DFT results

- amorphous InGaZnO4 of low density (5.24 g/cm³), H atom (of a hydroxyl; nearest O at 0.982 and 1.92 Å; its O has Ga at 1.84 Å (which has 4 O), Zn at 2.00 Å (4 O)) at interstitial H (charge +1; as a hydroxyl; nearest metals Ga at 2.3 Å, Zn at 2.6 Å, Zn at 2.8 Å, Ga at 3.3 Å and In at 3.5 Å): HSE06 on r2SCAN geometries (remark: such values missed their lab check, which had only other elements; a learned potential made the glass) C_Q (e²qQ/h) of ²H 0.244 MHz, quadrupole asymmetry parameter η 0.11